Calculated properties

## Sc3PdO (space group I4/mcm)
SevenNet-l3i5 (machine-learned potential) results
bulk modulus: 90 GPa